Simulation summary

Calculations on Hf3ZrRu2 [P4/mmm] with r2SCAN (remark: metallic, and in good metals electrons carry most of the heat) yield a K/G of 1.82, a compressional wave velocity of 4.59 km s⁻¹, a shear sound velocity of 2.59 km s⁻¹, a mean sound speed of 2.88 km s⁻¹, a θ_D of 323 K and a theoretical minimum κ_L of 0.77 W m⁻¹ K⁻¹.
Calculations on PdTa4S8 [P63/mmc] with r2SCAN (remark: metallic, and in good metals electrons carry most of the heat) yield a K/G of 1.94, a compressional wave velocity of 4.23 km s⁻¹, a shear sound velocity of 2.34 km s⁻¹, a mean sound speed of 2.60 km s⁻¹, a θ_D of 293 K and a theoretical minimum κ_L of 0.71 W m⁻¹ K⁻¹.
With r²SCAN+U, we obtain for Ba2Mn2O5 [Pbam] a K/G of 1.56, a compressional wave velocity of 6.00 km s⁻¹, a shear sound velocity of 3.53 km s⁻¹, a mean sound speed of 3.91 km s⁻¹, a θ_D of 481 K and a theoretical minimum κ_L of 1.2 W m⁻¹ K⁻¹.
Calculations on YInSe3 [R3m] with r²SCAN+rVV10 yield a K/G of 2.20, a compressional wave velocity of 3.40 km s⁻¹, a shear sound velocity of 1.81 km s⁻¹, a mean sound speed of 2.02 km s⁻¹, a θ_D of 196 K and a theoretical minimum κ_L of 0.42 W m⁻¹ K⁻¹.
With r2SCAN, we obtain for CaHfIr [P4/nmm] (remark: metallic, and in good metals electrons carry most of the heat) a K/G of 4.16, a compressional wave velocity of 3.23 km s⁻¹, a shear sound velocity of 1.38 km s⁻¹, a mean sound speed of 1.56 km s⁻¹, a θ_D of 160 K and a theoretical minimum κ_L of 0.40 W m⁻¹ K⁻¹.
Calculations on Sc3PdGa2AlGe2 [Amm2] with r2SCAN (remark: metallic, and in good metals electrons carry most of the heat) yield a K/G of 1.78, a compressional wave velocity of 5.59 km s⁻¹, a shear sound velocity of 3.17 km s⁻¹, a mean sound speed of 3.53 km s⁻¹, a θ_D of 405 K and a theoretical minimum κ_L of 0.99 W m⁻¹ K⁻¹.
Calculations on Na2Mg(SO3)2·2H2O [P-1] with r²SCAN+rVV10 yield a K/G of 1.90, a compressional wave velocity of 4.98 km s⁻¹, a shear sound velocity of 2.77 km s⁻¹, a mean sound speed of 3.08 km s⁻¹, a θ_D of 412 K and a theoretical minimum κ_L of 1.2 W m⁻¹ K⁻¹.
Calculations on Ca4MnN4 [P-1] with r2SCAN yield a K/G of 2.29, a compressional wave velocity of 6.69 km s⁻¹, a shear sound velocity of 3.51 km s⁻¹, a mean sound speed of 3.93 km s⁻¹, a θ_D of 475 K and a theoretical minimum κ_L of 1.3 W m⁻¹ K⁻¹.
Calculations on TaVO4 [P21/c] with r²SCAN+U yield a K/G of 2.09, a compressional wave velocity of 7.11 km s⁻¹, a shear sound velocity of 3.84 km s⁻¹, a mean sound speed of 4.29 km s⁻¹, a θ_D of 571 K and a theoretical minimum κ_L of 1.7 W m⁻¹ K⁻¹.
With r2SCAN, we obtain for TiRh4Pt4 [Cm] (remark: metallic, and in good metals electrons carry most of the heat) a K/G of 2.15, a compressional wave velocity of 5.22 km s⁻¹, a shear sound velocity of 2.80 km s⁻¹, a mean sound speed of 3.12 km s⁻¹, a θ_D of 381 K and a theoretical minimum κ_L of 1.0 W m⁻¹ K⁻¹.
With r2SCAN, we obtain for La2TeO6 [P212121] a K/G of 2.42, a compressional wave velocity of 5.42 km s⁻¹, a shear sound velocity of 2.80 km s⁻¹, a mean sound speed of 3.13 km s⁻¹, a θ_D of 377 K and a theoretical minimum κ_L of 1.0 W m⁻¹ K⁻¹.
Calculations on Gd6BiO12 [R-3] with r2SCAN (remark: metallic, and in good metals electrons carry most of the heat) yield a K/G of 2.73, a compressional wave velocity of 5.20 km s⁻¹, a shear sound velocity of 2.58 km s⁻¹, a mean sound speed of 2.90 km s⁻¹, a θ_D of 354 K and a theoretical minimum κ_L of 0.97 W m⁻¹ K⁻¹.